First-principles data

| Compound | Symmetry | System | Functional | Remark | Result |
|---|---|---|---|---|---|
| gaseous SiH2(iPr) | - | name: dihydrido(isopropyl)silicon | ωB97M-V//ωB97X-D3(BJ) | - | Si 3p share of the orbital emptied by vertical ionization 76 %; Si 3s share of the orbital emptied by vertical ionization 9 %; H 1s share of the orbital emptied by vertical ionization 8 %; C 2p share of the orbital emptied by vertical ionization 5 %; root-mean-square radius of the orbital emptied by vertical ionization 1.6 Å |
| clean monoclinic HfO2(-111) surface | - | reaction Hf* + TiCl4(g) → [1 Ti in Hf's place]* + HfCl4(g) at a top Hf atom (originally bonded to 6 O), surface area of 1.31 nm² per cell | RPBE//r2SCAN+rVV10 | not checked against measurements | reaction energy of the conversion 0.41 eV |
| monoclinic ZrO2 | P2_1/c, no. 14 | point defect Va_O, charge -1, spin 1/2, on the O site with 4 Zr at a mean 2.21 Å, about C1 symmetry, nucleus: O with 3 Zr at 2.05 to 2.14 Å, 5.2 Å from the atom with the most spin | r2SCAN on HSE06 geometries | - | quadrupole coupling eQVzz/h of ¹⁷O -0.69 MHz; net spin on the atom (in its Voronoi cell) 0.005 electrons |
| monoclinic Ga2O3 | - | point defect Ga_i, total spin moment of 1 μB in the +2 charge state and 0 μB in the +1 charge state | DFT (r2SCAN) | one charge is never the lowest (negative U); such values missed their lab check | relaxation energy (charge +2, from the geometry of charge +1) 1.11 eV; Huang Rhys factor (charge +2, from the geometry of charge +1) 32; effective phonon energy (charge +2, along the +2/+1 configuration coordinate) 28 meV; effective phonon energy (charge +1, along the +2/+1 configuration coordinate) 31 meV |
| two-atom system of uncharged W and Hg in free space | - | lowest electronic state identified | scalar-relativistic r2SCAN | - | energy of the next electron configuration found above the lowest (0.5 Å apart) 0.27 eV; energy of the next electron configuration found above the lowest (0.6 Å apart) 0.27 eV; energy of the next electron configuration found above the lowest (0.8 Å apart) 0.13 eV; energy of the next electron configuration found above the lowest (0.9 Å apart) 0.35 eV; energy of the next electron configuration found above the lowest (1 Å apart) 0.53 eV; energy of the next electron configuration found above the lowest (1.1 Å apart) 0.50 eV |
| gaseous Ti(SiH3)Cl2 | - | name: dichloro(silyl)titanium | ωB97M-V//ωB97X-D3(BJ) | not checked against measurements | adiabatic ionization energy (the cation is rearranged) 7.57 eV |
| amorphous oxide of In and Zn in the atomic ratio 1:1 | - | In atom (bonded to 6 O; to 5 O without the defect; 2.80 Å from the defect) at interstitial H (charge -1; as a hydroxyl; nearest metals Zn at 2.7 Å, In at 2.7 Å, In at 2.8 Å, Zn at 2.8 Å and In at 3.0 Å) | LAK on r2SCAN geometries | such values missed their lab check, which had only other elements; a learned potential made the glass; it may ionize in a larger cell; metals trap two of the electrons, and in HSE06 such forms are almost never as stable as charge +1; includes a lasting rearrangement of the glass | quadrupole coupling C_Q of ¹¹⁵In 229 MHz |
| reaction Al(Me-amd)(CH3)* → Al(Me-amd)* + CH3* on Ru(0001) | - | Me-amd: N,N'-dimethylacetamidinate | rev-vdW-DF2 | this method missed its lab check; no saddle, as the path falls straight to the products | energy of the proposed path's top above the adsorbed reactant 0.45 eV |
| amorphous In-Ga-Zn-O (In:Ga:Zn = 1:3:2) | - | Ga atom (bonded to 4 O; 3.44 Å from the defect) at an O vacancy (charge 0; the missing O was bonded to 1 In, 1 Ga and 2 Zn; nearest metals Ga at 1.5 Å, Zn at 1.5 Å, Zn at 2.3 Å, In at 2.7 Å and Ga at 3.4 Å) | HSE06 on r2SCAN geometries | such values missed their lab check; a learned potential made the glass; the sign means little, as η is near 1 | quadrupole coupling C_Q of ⁷¹Ga 16.7 MHz |
| bare W(110) surface | - | reaction Hf(NEtMe)4 → Hf(NEtMe)3* + NEtMe* (Hf(NEtMe)4 = tetrakis(ethylmethylamido)hafnium) at a full inhibitor layer of butanal (bound by butanal → C4H7O* + ½ H2; 4.0 per nm²), less one molecule per cell,, 1.48 nm² supercell, gas pressure 10 Pa | transition-state theory on r2SCAN+rVV10 | not checked against measurements; from a constrained structure, not a true saddle; the final products' energy is unknown; with estimated vibrations | log10 of the net rate per site in s⁻¹, ignoring competing reactions (150 °C) -34.4; log10 of the net rate per site in s⁻¹, ignoring competing reactions (250 °C) -29.2; log10 of the net rate per site in s⁻¹, ignoring competing reactions (350 °C) -25.6 |
| amorphous In-Ga-Zn-O (In:Ga:Zn = 5:1:3) | - | O atom (of a hydroxyl; neighbours Ga at 1.84 Å (which has 4 O), Zn at 2.14 Å (5 O), In at 2.28 Å (4 O); H at 1.026 Å; 1.03 Å from the defect) at interstitial H (charge -1; as a hydroxyl; nearest metals Ga at 2.4 Å, Ga at 2.6 Å, Zn at 2.6 Å, In at 2.7 Å and In at 2.8 Å) | HSE06 ΔSCF on r2SCAN geometries | a learned potential made the glass; it may ionize in a larger cell; metals trap two of the electrons, and in HSE06 such forms are almost never as stable as charge +1; includes a lasting rearrangement of the glass; without the cell's charged background, about 0.2 eV higher per unit of positive charge | core-level O 1s binding-energy shift (relative to its element's mean in the defect-free film) 1.84 eV |
| InP(001)-(2×2), H-covered | - | reaction InCH3(g) + H* → InH(CH3)* (insertion in a surface bond) at a surface P atom, one H per dimer, 1.39 nm² cell | RPBE//r2SCAN+rVV10 | not checked against measurements; a lower path may exist | activation barrier (from the adsorbed state) 0.65 eV; transition-state energy (relative to the separated reactants) 0.63 eV; reverse barrier 1.01 eV |